displacement of 2 H$_{2}$O from aqueous [Mo(H$_{2}$O)$_{6}$]³⁺ by one C$_{6}$H$_{4}$O$_{2}$²⁻ ion to form [Mo(C$_{6}$H$_{4}$O$_{2}$)(H$_{2}$O)$_{4}$]⁺, ligand, in any protonation state: catecholate by ωB97M-V/C-PCM//B3LYP-D4 with no outer waters (remark: the same calculation in ωB97M-V/SMD missed its lab check; a structure keeps a stray imaginary mode) → lg K for complex formation at 25 °C 58.1
oxygen interstitial (O_i) in low-density amorphous InGaZnO$_{4}$, density 4.75 g/cc, site-averaged by HSE (remark: a learned potential made the glass; not checked against measurements; it may sooner change its charge at most sites; a lower hop is often missed) → lowest single-hop barrier (charge 0, the O-O bond passes to another pair of O) 1.56 eV
gallium nitride, Al on the Ga site adjacent to F on the N site, charge +1, spin 1/2, about Cs symmetry, nucleus: N with 4 Ga at 1.94 to 1.95 Å, 1.94 Å from the atom with the most spin, mean of 2 alike by HSE (remark: this charge is never the stable one; the sign means little, as η is near 1) → quadrupolar coupling constant C$_{Q}$ for nitrogen-14 0.19 MHz, EFG asymmetry (V$_{xx}$ − V$_{yy}$)/V$_{zz}$ 0.96
ZrCpCl3 adsorbed on Al-terminated D023-ZrAl3(110) by rev-vdW-DF2 → change in zero-point energy upon adsorption 0.01 eV, q$_{Bader}$(ads) -1.14 e, Δφ on adsorption at 1.47 nm² per adsorbate -0.24 eV, ω$_{max}$ of the adsorbate (harmonic) 3162 1/cm
Y$_{2}$O$_{3}$ glass, reaction Y-O + HCl → Y-Cl + H-O of one molecule with one Y-O bond, lowest of all such bonds tested by r2SCAN+rVV10 (remark: this method missed its lab check on reaction energies; a learned potential made the glass; the search is unsure in glasses with a metal; the attacked bond doesn't fully break; includes a lasting rearrangement of the glass; includes a settling of the glass itself) → net reaction energy E$_{rxn}$ (reference: molecule in vacuum and empty glass matrix, negative values favorable) -2.29 eV
a single Zn adatom on bare TaC(100) by r2SCAN+rVV10 → nearest-neighbour distance to C at the saddle point for the most facile hop 2.19 Å, height above the topmost atom of the clean surface at the saddle point of the lowest-barrier hop 2.09 Å, net Bader charge at the saddle point of the lowest-energy hopping path -0.01 e, abs(μ$_{spin}$) on the adatom (Hirshfeld, easiest-hop saddle) 0.00 μB
HZO (Pc), C on the O site adjacent to Ga on the Hf site, alloy with ordered site occupancies, energetically preferred defect structure taken separately for each charge by HSE (remark: not checked against measurements) → formation enthalpy change ΔH$_{f}$ of the defect (q = +3, E$_{F}$ = E$_{VBM}$) at -1.5% hydrostatic volumetric strain 157 meV, formation enthalpy change ΔH$_{f}$ of the defect (q = +3, E$_{F}$ = E$_{VBM}$) at +1.5% hydrostatic volumetric strain -173 meV, strain-induced shift in formation energy under -2% in-plane biaxial strain on (001), q = +3, E$_{F}$ = E$_{VBM}$ 491 meV, strain-induced shift in formation energy under +2% in-plane biaxial strain on (001), q = +3, E$_{F}$ = E$_{VBM}$ -509 meV, formation energy relative to the unstrained crystal at -1% strain under [100] uniaxial stress, charge +3, Fermi energy at the valence band edge 197 meV, formation energy relative to the unstrained crystal at +1% strain under [100] uniaxial stress, charge +3, Fermi energy at the valence band edge -202 meV
Al(CH$_{3}$)$_{3}$ on iodine-covered, Al-terminated θ-CuAl$_{2}$(001) (I coverage 6.8 nm⁻²), 1.46 nm² surface supercell by rev-vdW-DF2 (remark: this method missed its lab check on clean surfaces; the surface itself rearranges; it binds differently on the clean surface) → shift in adsorption energy vs. the clean surface (positive if weaker) 0.49 eV
reaction of NiClI with HI to form NiI$_{2}$ and HCl in the gas phase by PW6B95-D3(BJ)//ωB97X-D3(BJ) (remark: the same calculation in ωB97M-V missed its lab check on transition metals' reaction enthalpies) → enthalpy of reaction at 298 K -22.3 kJ mol⁻¹
bare Ge(100), with buckled dimers (p(2×2)), N atom (in C8H24N4Ta; bonded to 2 C and Ta; N-C 1.44 to 1.46 Å, N-Ta 2.00 Å; one of 3 alike) of reacted Ta(NMe2)5 (split into C8H24N4Ta (on Ge) and C2H6N (on Ge)), coverage 0.78 per nm² by r2SCAN+rVV10 (remark: other products may be lower) → height above the topmost non-hydrogen atom of the adsorbate-free surface 2.0 Å
bare Si(111), with adatoms and rest atoms (2×2), reacted H2S (split into SH (on Si) and H (on Si)), at a coverage of 0.65/nm² by r2SCAN on r2SCAN+rVV10 geometries (remark: the real surface's full reconstruction is left out; other products may be lower) → vacuum level (VL) shift due to the adsorbate, referenced to the adsorbate-free surface -0.04 eV
zircon-type ZrSiO$_{4}$, Y on the Zr site adjacent to H at an interstitial site, charge -1, spin 1/2, about C1 symmetry, nucleus: Y with 8 O at 2.22 to 2.50 Å, part of the defect, 3.74 Å from the atom with the most spin by HSE (remark: this charge is never the stable one) → Voronoi spin population of the atom 0.000 electrons
gas-phase protolysis Ir(acac)(CO)2 + (CH3)2NNH2 → Ir(CH3N(CH3)NH)(CO)2 + Hacac, Hacac: acetylacetone (enol), acac: acetylacetonate by ωB97M-V//ωB97X-D3(BJ) (remark: this method missed its lab check on transition metals' reaction enthalpies) → enthalpy of reaction at 298 K 66.9 kJ mol⁻¹, reaction free energy ΔG at 100 °C and 1 bar 61.4 kJ mol⁻¹, reaction free energy ΔG at 200 °C and 1 bar 59.9 kJ mol⁻¹, reaction free energy ΔG at 300 °C and 1 bar 58.3 kJ mol⁻¹, reaction free energy ΔG at 400 °C and 1 bar 56.8 kJ mol⁻¹
SiH$_{2}$I$_{2}$* → SiHI$_{2}$* + H* on Br-precovered, Si-terminated tetragonal WSi$_{2}$(112) (6.4 Br/nm²), 1.24 nm² surface supercell by r2SCAN+rVV10//rev-vdW-DF2 (remark: the same calculation in rev-vdW-DF2 missed its lab check on clean surfaces' barriers; the layer has a lower arrangement that the search missed; the surface itself rearranges; the layer rearranges into a higher form than its reference, and a lower one may exist) → transition-state level on the energy profile, with the gas-phase reactant as zero 1.36 eV
anatase (titanium dioxide), vacant Ti site, total magnetic moment 2 μB for q = 0 and 1 μB for q = -1, metastable configuration at q = -1 by HISS (remark: one charge is never the lowest (negative U); such values missed their lab check) → lattice relaxation energy in charge state 0, starting from the relaxed structure of charge state -1 1.82 eV, Huang–Rhys factor S for relaxation in charge state 0 from the geometry of charge state -1 58, energy of the effective phonon mode at charge 0, 1D configuration coordinate for the 0/-1 transition 28 meV, lattice relaxation energy in charge state -1, starting from the relaxed structure of charge state 0 2.07 eV, Huang–Rhys factor S for relaxation in charge state -1 from the geometry of charge state 0 41, energy of the effective phonon mode at charge -1, 1D configuration coordinate for the 0/-1 transition 47 meV
amorphous Al2O3 on amorphous In3GaZn2O8, In atom (bonded to 4 O at 2.14 to 2.44 Å and 1 Ga at 2.71 Å; 1.9 Å from the defect's centre; 0.3 Å into the amorphous In3GaZn2O8 from the interface) at an O vacancy (charge 0; 1.1 Å into the amorphous In3GaZn2O8 from the interface) in a stack by r2SCAN ΔSCF on HSE06 geometries (remark: atoms' shifts narrowly missed their lab check; one small model of the interface; includes a wider rearrangement of the stack; atoms move off their sites) → XPS binding-energy shift of In 3d from the same atom's defect-free value -0.37 eV
Pt(PF$_{3}$)$_{4}$(g) + 4 O$_{3}$(g) → Pt(s) + 4 POF$_{3}$(g) + 4 O$_{2}$(g) by RPBE//rev-vdW-DF2 (remark: this method missed its lab check, putting depositions too far uphill) → electronic contribution to the reaction energy -14.71 eV, Δ$_{r}$G at 200 °C, p$_{i}$ = 1 bar for every gas -16.60 eV, Δ$_{r}$G at 300 °C, p$_{i}$ = 1 bar for every gas -16.99 eV, Δ$_{r}$G at 400 °C, p$_{i}$ = 1 bar for every gas -17.37 eV
SiH$_{3}$SiH$_{2}$SiH$_{2}$* → SiH$_{2}$SiH$_{2}$* + SiH$_{3}$* on Si/Ti-terminated Ti$_{5}$Si$_{3}$(0001) by optB88-vdW//rev-vdW-DF2 (remark: not checked against measurements; the program warned about an electronic state; an adsorbate has partly split) → ΔE of reaction with adsorbates at infinite separation -1.25 eV
ruthenium (P6$_{3}$/mmc), randomly placed Zn atoms on Ru sites, 3.1 defects per 100 lattice sites, static lattice, directionally averaged by PBEsol + Kubo-Greenwood → ρ$_{0}$ 17.4 μΩ cm, residual electrical resistivity normalized by defect concentration 5.6 μΩ cm per % of sites
O vacancy near the SiO$_{2}$ interface on the polar faces of 4H-SiC (model 3), depth 0.8 Å in a-SiO$_{2}$ from interface 1, on Si-face 4H-SiC (0001), site with 2 Si bonds by HSE (remark: one site in one model) → net magnetic moment (spin only) in charge state 0 0.00 μB, smallest Si-Si interatomic distance across the vacant site (charge state 0) 2.36 Å
aqueous-phase reaction SiH$_{3}$-SiH$_{3}$ + HF$_{2}$⁻ (Si–Si cleavage, Si cluster model), 2 added explicit waters, c(etchant) = 1 mol/L, along the associative path by ωB97M-V/SMD//B3LYP-D4 (remark: this method missed its lab check; the change with temperature is unreliable) → activation free energy at 80 °C (largest rise from the reactants or any earlier minimum) 100.3 kJ mol⁻¹, log₁₀(k$_{TST}$/s⁻¹) per bond (80 °C, [etchant] = 1 M) -2.0
antipolar o-HfO$_{2}$ (Pbca) with 6.25% La cation substitution compensated by 1.56% vacancies on the O sublattice, -3% biaxial strain relative to the polar phase's (111) plane, lowest-energy orientation for this phase, one Hf$_{30}$La$_{2}$O$_{63}$ SQS cell by HSE06 on r2SCAN+rVV10 geometries (remark: not checked against measurements) → energy relative to the polar orthorhombic Pca2_1 film 5.5 meV per formula unit
reactant adduct in the vapor-phase protolysis step SiBr$_{2}$(OH)$_{2}$ + H$_{2}$O → SiBr(OH)$_{3}$ + HBr, multiplicity = 1 by ωB97X-D3(BJ) → Si–Br separation for the bond that undergoes scission in the reaction 2.22 Å, bond order (Mayer) of the Si–Br bond broken on going from reactants to products 1.12, H–O separation for the bond that undergoes scission in the reaction 0.97 Å, bond order (Mayer) of the H–O bond broken on going from reactants to products 0.98, Si–O distance (bond formed in the reaction) 3.39 Å, Mayer bond order of the Si–O bond formed in the reaction 0.06
pristine Ti(0001), C atom (in C5H14NSi; bonded to 2 H and N, and to 3 Ti of the surface) of reacted SiMe3(NMe2) (split into C5H14NSi (on Ti) and H (on Ti)), at a coverage of 0.84/nm² by RPBE ΔSCF on r2SCAN+rVV10 geometries (remark: not checked against measurements; other products may be lower) → core-level C 1s binding-energy shift (relative to C bonded to 3 H and N in gaseous SiMe3(NMe2), after adding the adsorbate-free surface's work function) -1.70 eV
amorphous HfO2 with 6.7 F per nm², surface Hf atom (bonded to 5 F and 2 O; 1.7 Å below the adsorbate-free surface's top heavy atom) beside reacted XeF2 (split into Xe (with no bond to the surface) and 2 × F (on Hf)), coverage 0.84 per nm² by r2SCAN ΔSCF on r2SCAN+rVV10 geometries (remark: its lab check passed, but had no case like this; one small patch, and a learned potential made the glass; the surface is metastable, as it has a lower form; other products may be lower; less sure for a transition metal in a compound) → ΔBE(Hf 4f7/2) vs. the substrate peak 2.14 eV, Hf 4f7/2 CLS in the initial-state approximation, relative to the substrate peak 1.41 eV, final-state (screening) contribution to the Hf 4f7/2 binding energy shift from the substrate line 0.73 eV
amorphous 2:1:3 indium-gallium-zinc oxide, In atom (bonded to 5 O; to 6 O without the defect; 2.25 Å from the defect) at an O vacancy (charge 0; the missing O was bonded to 1 In, 1 Ga and 1 Zn; nearest metals Ga at 1.7 Å, Zn at 1.7 Å, In at 2.2 Å, In at 3.0 Å and Zn at 3.3 Å) by r²SCAN (remark: such values missed their lab check, which had only other elements; a learned potential made the glass) → C_Q(¹¹⁵In) 189 MHz, electric-field-gradient (EFG) asymmetry η 0.88
pre-reaction complex of the gas-phase protolysis WBr₅ + CH₃SH → W(CH₃S)Br₄ + HBr, doublet by PBE0-D3(BJ)//ωB97X-D3(BJ) (remark: not checked against measurements; strong spin-orbit coupling is left out) → relative enthalpy at 298 K (vs. separated reactants) -76.5 kJ mol⁻¹
Si$_{0.5}$Ge$_{0.5}$(100)-(2×1) with its dimer atoms each bearing one Cl, etch step Cl2(g) → Cl (held as an anion, near the surface but with no covalent bond to it) + Cl (on its neighbour Si and a further Ge), with the surface's Si-Ge parted (the first reaction of Cl2 near the Si-Si back bond of (*Ge)(*Si)SiCl2; once the site has reacted with 1 Cl2), surface unit cell of 1.22 nm² by r2SCAN+rVV10 (remark: not checked against measurements; includes the strain of a crowded layer; one random arrangement of the alloy) → E$_{ads}$ before reaction (negative = bound) -0.21 eV, reaction energy referenced to the separated reactants 0.19 eV
cubic diamond (carbon), substitutional Ge impurity adjacent to a substitutional N impurity, ground-state structure at each charge state q by DD-r2SCAN → relaxation volume in charge state 0 12.3 Å³, biaxial strain coefficient of the defect formation energy ((001) plane, tensile positive), lowest value over all orientations, charge state 0 -693 meV/%, maximum dE_f/dε over defect orientations for biaxial tensile strain in the (001) plane, charge state 0 -537 meV/%, strain derivative of the defect formation energy for uniaxial stress along [110] (tensile strain positive), charge state 0, minimum over defect orientations -434 meV/%, dE_f/dε for uniaxial stress ∥ [110] (ε > 0 in tension, q = 0, max. over orientations) -248 meV/%
the aqueous equilibrium [Fe(H2O)6]²⁺ + I⁻ ⇌ [FeI(H2O)5]⁺ + H2O by ωB97M-V/SMD//B3LYP-D4 with no outer waters (remark: this method missed its lab check; the method's mean absolute error on like measurements is 9.3 log units) → lg K for complex formation at 25 °C 2.8, Δ$_{r}$G⦵(25 °C) -16.0 kJ mol⁻¹
amorphous indium-zinc oxide (1:2 In:Zn), O atom (neighbours Zn at 1.90 Å (which has 2 O), Zn at 2.00 Å (4 O), Zn at 2.07 Å (4 O), In at 2.12 Å (5 O); 2.78 Å from the defect) at an O vacancy holding one H (charge 0; as H on metal; the missing O was bonded to 1 In and 3 Zn; nearest metals Zn at 2.0 Å, Zn at 2.3 Å, Zn at 2.3 Å, In at 2.4 Å and Zn at 2.7 Å) by LAK on r2SCAN geometries (remark: a learned potential made the glass; it may ionize in a larger cell; this form is never the stable one in HSE06) → l = 0 component of the spin population in the atom's PAW augmentation sphere 0.008 electrons, α minus β p-electron population in the atom's PAW sphere 0.077 electrons
Ga$_{2}$O$_{3}$ in the amorphous phase, O atom (bonded to 3 Ga; 1.97 Å from the defect) at an O vacancy with one H 3.0 Å away (charge -1; as H on metal; the missing O was bonded to 3 Ga; the metals nearest to the vacant site are Ga at 1.0 Å, Ga at 1.8 Å, Ga at 2.5 Å, Ga at 3.0 Å and Ga at 3.2 Å) by LAK on r2SCAN geometries (remark: such values missed their lab check; a learned potential made the glass; metals trap two of the electrons; includes a lasting rearrangement of the glass) → ¹⁷O quadrupolar coupling constant C_Q 3.53 MHz